formula, space group, theory, remark, result
rhombohedral gold titanium tantalum nitride Au₂Ti₂Ta₂N₃, "R3̄m, rhombohedral", r²SCAN, -, largest atomic moment 0.58 μB; magnetisation 0.00 T; size of the spin polarisation at Fermi level 0.00 %; lead of parallel spins over the best other order -14 meV per magnetic atom
cubic copper tungsten oxide Cu₃WO₆, "Pa3̄, cubic", r2SCAN+U, -, largest atomic moment 0.68 μB; magnetisation 0.00 T; lead of parallel spins over the best other order -15 meV per magnetic atom
cubic intermetallic NaPd₆Au, "Fm3̄m, cubic", r²SCAN, the magnetic order is undecided, largest atomic moment 0.17 μB; magnetisation 0.09 T; size of the spin polarisation at Fermi level 15 %; lead of parallel spins over the best other order 1 meV per magnetic atom
trigonal potassium strontium copper silicide KSr₃Cu₃Si₅, "P3m1, trigonal", r2SCAN+rVV10, the magnetic order is undecided, largest atomic moment 0.08 μB; magnetisation 0.03 T; size of the spin polarisation at Fermi level 20 %